Simulation summary

Al2CuNaTe4 (space group No. 121), element: Cu
functional: r2SCAN+rVV10, harmonic
RMS displacement of Cu along one axis at 298 K (r2SCAN+rVV10): 0.153 Å

In2CuNaTe4 (space group No. 121), element: Cu
functional: r2SCAN+rVV10, harmonic
RMS displacement of Cu along one axis at 298 K (r2SCAN+rVV10): 0.165 Å

InMg2CuTe4 (space group No. 121), element: Cu
functional: r2SCAN+rVV10, harmonic
RMS displacement of Cu along one axis at 298 K (r2SCAN+rVV10): 0.147 Å